Computed values

Within rev-vdW-DF2, a cluster of 5 Ag atoms on the bare InP(110) surface (unreacted on the surface) (remark: the same calculation in r2SCAN+rVV10 missed its lab check; may include a change of the surface itself; rests on an intact structure that is metastable against reacting with the surface; the flat form isn't level) is found to have an energy of the heaped or upright form less the flat-lying form of 0.38 eV. Within rev-vdW-DF2, COOH* on Cl-precovered Mo(110), 5.3 Cl nm⁻² (in-plane cell area 1.12 nm²) is found to have an adsorbate net charge from Bader charge analysis of -1.00 e, a work function change upon adsorption, ΔΦ of -0.18 eV and a highest-frequency harmonic mode of the adsorbate of 3536 1/cm. Within optB88-vdW//rev-vdW-DF2, the reaction CH3C(CH)CH3* → CH3C(C)CH3* + H* on Al-terminated γ-TiAl(110) (remark: not checked against measurements) is found to have a surface reaction energy ΔE, each adsorbate in its own cell of -0.50 eV. Within HSE06-D3(BJ)//r2SCAN+rVV10, the reaction O-H* + O-Mg(C5H5)* → (O)2Mg* + CpH (later ligand exchange; following O-H* + MgCp2 → O-Mg(C5H5)* + CpH; the grafted Mg is bonded to one O and two OH of the surface) on hydroxyl-terminated α-Al2O3(0001), 15.3 bridging OH per nm² (A = 1.37 nm² per surface cell) (remark: r2SCAN+rVV10 missed its lab check on barriers) is found to have an activation barrier of 0.88 eV, a reverse barrier height with respect to the products in their adsorbed state of 0.14 eV and an overall reaction barrier, maximum energy rise from any state to a subsequent state, including product desorption of 1.65 eV. Within ωB97M-V//ωB97X-D3(BJ), the gas-phase ion-pair formation e⁻ + Nb(NtBu)(OH)2 → Nb(NtBu)(OH)⁺ + OH⁻ + e⁻ (remark: not checked against measurements) is found to have a thermodynamic threshold energy at 0 K of 9.95 eV. Within PBE0-D3(BJ)//ωB97X-D3(BJ), the gas-phase dissociation WCl5(OiPr) → WCl5 + OiPr (remark: not checked against measurements) is found to have a dissociation energy at 0 K of 2.87 eV. the breaking of the germanium–silicon bond of Ge(OSiH3)2(SiH3)-SiH3, a cluster mimicking SiGe covered by its native oxide, by the HF2⁻ ion in water (3 additional explicit H₂O, etchant at 1 mol L⁻¹, associative reaction path) was studied in B3LYP-D4/C-PCM (remark: this method missed its lab check; rough, as its top isn't a saddle; ωB97M-V's barriers for Ge and SiGe are far above those from measured etch rates), where its ΔG(lower → upper point) at T = 25 °C using the barrier-determining pair from ωB97M-V equals 163.9 kJ mol⁻¹. the aqueous cleavage of the Ge-H bond of GeH(GeH3)2-H (a cluster model of germanium) by HF (1 further explicit water, etchant at 1 mol/L, direct path with no adduct) was studied in B3LYP-D4/C-PCM (remark: this method missed its lab check; ωB97M-V's barriers for Ge and SiGe are far above those from measured etch rates), where its ΔG(lower → upper point) at T = 25 °C using the barrier-determining pair from ωB97M-V equals 158.9 kJ mol⁻¹. An O atom (bonded to 1 In, 1 Ga and 1 Zn; 3.62 Å from the defect) at interstitial H (charge -1; as a hydroxyl; nearest metals In at 2.5 Å, Ga at 2.6 Å, In at 2.8 Å, In at 2.8 Å and Zn at 2.9 Å) in reduced-density amorphous InGaZnO4 (ρ = 5.53 g cm⁻³) was studied in DFT (r2SCAN) (remark: such values missed their lab check; a learned potential made the glass; it may ionize in a larger cell; metals trap two of the electrons, and in HSE06 such forms are almost never as stable as charge +1), where its ¹⁷O quadrupolar coupling constant C_Q equals 4.31 MHz and its asymmetry ηQ of the quadrupole coupling tensor equals 0.24. Within CCSD(T)//ωB97X-D3(BJ), the gas-phase dissociative ionization e⁻ + NMe2Pr → nPr⁺ (rearranged) + NMe2 + 2 e⁻ (parent molecule: N,N-dimethylpropylamine) is found to have a thermodynamic threshold energy at 0 K of 10.61 eV. Within optB88-vdW//rev-vdW-DF2, the CH3O adlayer on the Si-terminated Mo3Si(110) surface (in-plane cell area 1.35 nm²) (remark: not checked against measurements; the surface itself rearranges; at best metastable in rev-vdW-DF2; may be far too high, as forms that rebuild the surface were set aside) is found to have a coverage-dependent average formation energy per adsorbate, θ = 13.3 nm⁻², relative to CH4, H2O and H2 in the gas phase of 0.90 eV and a coverage-dependent average formation energy per adsorbate, θ = 14.0 nm⁻², relative to CH4, H2O and H2 in the gas phase of 1.15 eV. a pair of neutral Zn and Lu atoms in vacuum (most stable electronic state found within the spin-unrestricted approach) was studied in scalar-relativistic ωB97M-V (remark: unlike r2SCAN's), where its net unpaired electron count at an internuclear distance of 0.4 Å equals 1 and its net unpaired electron count at an internuclear distance of 2 Å equals 1. Within optB88-vdW//r2SCAN+rVV10, the reaction O-H* + SiMe3(NMe2) → O-SiMe3* + HNMe2 (SiMe3(NMe2) = (dimethylamino)trimethylsilane) on native oxide of tungsten, modeled as amorphous WO3 with 4.1 OH per nm² (A = 1.46 nm² per cell) (remark: not checked against measurements; one patch of a glass that a learned potential made) is found to have a reaction energy from the separated reactants to the adsorbed products of -0.93 eV, a reaction energy from the separated reactants to the separated products of -0.79 eV and an E_des of the gaseous product of 0.14 eV. Within DFT (r2SCAN), a Ga atom (neighbours O at 1.85, 1.86, 1.87 and 1.88 Å; nearest metal Zn at 3.00 Å; 4.25 Å from the defect) at an O vacancy (charge +1; the missing O was bonded to 2 Ga and 2 Zn; nearest metals Ga at 1.7 Å, Zn at 2.0 Å, Ga at 2.5 Å, Zn at 2.7 Å and Zn at 2.9 Å) in amorphous Ga-Zn oxide (Ga:Zn = 1:1) (remark: not checked against measurements; a learned potential made the glass; this method's Ga and In couplings were 30 to 70% too small in two measured radicals; the isotropic part lacks core polarization; this form is never the stable one in HSE06) is found to have a ⁶⁹Ga Fermi-contact hyperfine constant of 122 MHz, a principal ⁶⁹Ga hyperfine coupling constant of smallest magnitude of 118 MHz, an intermediate-magnitude principal component of the gallium-69 hyperfine interaction of 118 MHz and a ⁶⁹Ga HFC tensor principal value of greatest magnitude of 131 MHz. Substitutional Ti on the Al site in Al7BN8 [Cm] (ordered alloy, Wyckoff position 4b, coordinated by 4 N at an average distance of 1.90 Å) was studied in r2SCAN with HSE06 band edges (remark: this method missed its lab check), where its maximum stable charge state equals 1 e. The reaction Cl* + H* → HCl(g) (recombinative desorption) at the two atoms of one dimer (Ge-Cl and Ge-H) on otherwise H-covered Si(001)-2×1, with its top three layers of Ge (A = 2.36 nm² per surface cell) was studied in transition-state theory on r2SCAN+rVV10 (remark: this method missed its lab check on barriers; the products lie above the transition state), where its log10 k (k in s⁻¹) at 400 °C equals 0.0, its log10 k (k in s⁻¹) at 600 °C equals 3.0, its log10 k (k in s⁻¹) at 800 °C equals 4.9 and its log10 k (k in s⁻¹) at 1000 °C equals 6.2.